DFT-r2SCAN gives IrRhSi2 (P21/m) (1 + 1 superlattice) an average bond length from Ir to its 6 closest atoms of 2.468 angstrom and an average bond length from Rh to its 6 closest atoms of 2.457 angstrom.